Simulation summary

| Formula | Symmetry | Method | Remark | Highest phonon wavenumber at q = 0 (without LO–TO splitting) [cm-1] |
|---|---|---|---|---|
| ordered TiSi₀.₅Ge₁.₅ | P3m1 | PBEsol | without LO-TO splitting | 361 |